1. hexagonal Pt3Ta4 [P6/mmm]: EAM (force field) bulk modulus 183 GPa
2. tetragonal Ga2Ir2Sc [I4/mmm]: HSE06 hybrid DFT bulk modulus 158 GPa
3. BaSrAuBi [F-43m]: PET-MAD-S 1.6 (machine-learned potential) bulk modulus 32 GPa
4. Li2TlSbBr6 [R-3]: DFT (PBEsol) bulk modulus 15 GPa
5. TaV2C3 [P-6m2]: DFT (PBEsol) bulk modulus 296 GPa
6. tetragonal GaCaBa [I4mm]: DFT (PBEsol) bulk modulus 22 GPa
7. trigonal Al3CuPd2 [P-3m1]: DFT (PBEsol) bulk modulus 159 GPa
8. orthorhombic Ga3V2Ti [Cmmm]: HSE06 hybrid DFT bulk modulus 150 GPa
9. Ca3Tl3Se2SCl3 [Cm]: rVV10 bulk modulus 27 GPa
10. tetragonal SrBa3Cl4Br4 [I4mm]: DFT (PBEsol) bulk modulus 32 GPa
11. tetragonal Ir2RhTa [P4/mmm]: PET-OMAD-S (machine-learned potential) bulk modulus 297 GPa
12. monoclinic Bi2Sr2O2Te3 [C2/m]: SevenNet-l3i5 (machine-learned potential) bulk modulus 25 GPa
13. trigonal Pb2SnSSe2 [P-3m1]: DFT (PBEsol) bulk modulus 56 GPa
14. tetragonal CrTa2Ti [P4/mmm]: MACE-MPA-0 (machine-learned potential) bulk modulus 174 GPa
15. rhombohedral Sc2Zn2MgO6 [R3m]: SevenNet-l3i5 (machine-learned potential) bulk modulus 138 GPa
16. tetragonal Al2Cu2Ag2ZrHf [P-4m2]: PET-OMAD-S (machine-learned potential) bulk modulus 125 GPa
17. cubic IrPtSi [F-43m]: DFT (PBEsol) bulk modulus 261 GPa
18. Fe3PtB2 [Fmm2]: DFT (PBEsol) bulk modulus 262 GPa
19. orthorhombic CdCu2SiSe2Te2 [Fmm2]: DFT (PBEsol) bulk modulus 61 GPa
20. trigonal Cu2ScBaSi2 [P-3m1]: MACE-MPA-0 (machine-learned potential) bulk modulus 64 GPa
21. Ca2MgCd3Sb4 [Cm]: PET-OMAD-S (machine-learned potential) bulk modulus 43 GPa
22. Rb2LiAlF6 [P-3m1]: DFT (PBEsol) bulk modulus 25 GPa
23. tetragonal Ni2Pd2GeSi [P4mm]: PET-OMat-S (machine-learned potential) bulk modulus 170 GPa
24. monoclinic MoWNb2C4 [Cm]: DFT (PBEsol) bulk modulus 332 GPa